compound & system & method & remark & ¹⁷O NMR quadrupolar coupling parameter C_Q [MHz] & quadrupolar asymmetry \\
\hline
amorphous InGaZnO$_4$ (a-InGaZnO$_4$) & O atom (bonded to 3 Ga and 1 Zn; 3.90 Å from the defect) at interstitial H (charge -1; as H on metal; nearest metals Zn at 1.7 Å, In at 2.1 Å, Zn at 2.9 Å, Ga at 3.0 Å and In at 3.2 Å) & DFT (r2SCAN) & such values missed their lab check; a learned potential made the glass; usually not the lowest form at this charge; includes a lasting rearrangement of the glass & -2.08 & 0.69 \\